Calculated properties

Calculations on the reaction Ru(dmpd)2(g) + 7 N2H4(g) → Ru(s) + 14 HCN(g) + 18 H2(g) (dmpd: 2,4-dimethylpentadienyl) with CCSD(T) with measured sublimation enthalpies yield a reaction enthalpy at 298 K of 10.55 eV.
With ωB97M-V with measured sublimation enthalpies, we obtain for the reaction Mo(C6H6)(CO)3(g) + 6 HCOOH(g) → Mo(s) + 15 CO(g) + 9 H2(g) (remark: this method missed its lab check) a reaction enthalpy at 298 K of 9.78 eV.
With ωB97M(2) with measured sublimation enthalpies, we obtain for the reaction Rh(MeCp)(chd)(g) + 24 HCOOH(g) → Rh(s) + 36 CO(g) + 39/2 H2(g) + 12 H2O(g) (chd: 1,3-cyclohexadiene) (remark: the same calculation in ωB97M-V missed its lab check) a reaction enthalpy at 298 K of 21.67 eV.
With ωB97M(2) with measured sublimation enthalpies, we obtain for the reaction Ir(MeCp)(chd)(g) + 9/4 (CH3)3CNH2(g) → Ir(s) + 75/8 C2H4(g) + 9/4 HCN(g) (chd: 1,3-cyclohexadiene) (remark: the same calculation in ωB97M-V missed its lab check) a reaction enthalpy at 298 K of 9.95 eV.